PET-MAD-S 1.6 (machine-learned potential) gives a substitutional zinc impurity at the copper site (site 2 of 2) in SrCu in P6<sub>3</sub>/mmc (1 in 16) a substitutional energy of -0.3 eV.
GGA-PBEsol predicts that Li substituting for Pd in B2 MnPd in Pm-3m (1 in 16) has a substitutional energy of 0.9 eV.